Calculations on the (1 1 -5) monoclinic Pt2Zn surface [P2/m, No. 10] with DFT-r2SCAN yield a surface energy σ of 1.53 J/m².
Calculations on Li6ZnSi3Te2Se8 [C2] with r2SCAN+rVV10 yield a volume of 23.6 A^3/atom.
Calculations on tetragonal Al2As8Be3Si3 [P-4, No. 81] (treated as non-magnetic) with DFT-HSE06 yield a formation energy per atom of -0.35 eV/atom.
With r2SCAN+rVV10, we obtain for triclinic Bi15F32NaO8 [P1, No. 1] a formation energy per atom of -2.35 eV/atom.